r²SCAN run on RuSi in Pm-3m, in shear on (110) along [1-11], other stresses relaxed finished: d(Ru–Si) of the most stretched bond at shear strain γ = 0% = 2.523 Å, d(Ru–Si) of the most stretched bond at shear strain γ = 1.4% = 2.540 Å, d(Ru–Si) of the most stretched bond at shear strain γ = 3.5% = 2.565 Å, d(Ru–Si) of the most stretched bond at shear strain γ = 7% = 2.610 Å, d(Ru–Si) of the most stretched bond at shear strain γ = 10.5% = 2.663 Å